Simulation summary

## trigonal Sb2 Sn2 Te5 (P-3m1, trigonal)
HSE06 + SOC results
undoped Seebeck coefficient at 600 K in the density-of-states scattering model: 10 μV K⁻¹
undoped Seebeck coefficient at 900 K in the density-of-states scattering model: -7 μV K⁻¹

## CuHg2BSe4 (I-4)
HSE06 + SOC results
undoped Seebeck coefficient at room temperature in the density-of-states scattering model: -1061 μV K⁻¹
undoped Seebeck coefficient at 600 K in the density-of-states scattering model: -521 μV K⁻¹
undoped Seebeck coefficient at 900 K in the density-of-states scattering model: -333 μV K⁻¹